First-principles data

crystal  system  method  remark  initial-state ΔBE(O 1s) vs. the O mean in the defect-free film [eV]  initial-state O 1s core-level binding energy shift relative to the same atom in the defect-free structure [eV]
amorphous InGaZnO4 quenched at 3 K/ps  O atom (bonded to 1 In, 1 Ga and 2 Zn; 2.72 Å from the defect) at interstitial H (charge -1; as H on metal; nearest metals In at 1.9 Å, In at 2.0 Å, Ga at 2.7 Å, Ga at 2.8 Å and Zn at 3.0 Å)  DFT-r2SCAN  not checked against measurements; a learned potential made the glass; usually not the lowest form at this charge; without the cell's charged background, about 0.2 eV higher per unit of positive charge; with the core hole its sign may differ  -0.21  -0.09
amorphous In-Ga-Zn oxide (In:Ga:Zn = 4:1:1)  O atom (bonded to 3 In; 2.48 Å from the defect) at an O vacancy (charge 0; the missing O was bonded to 1 In and 2 Ga; nearest metals Ga at 1.4 Å, In at 1.9 Å, Ga at 2.0 Å, In at 3.5 Å and In at 3.6 Å)  DFT-r2SCAN  not checked against measurements; a learned potential made the glass; with the core hole its sign may differ  0.08  -0.07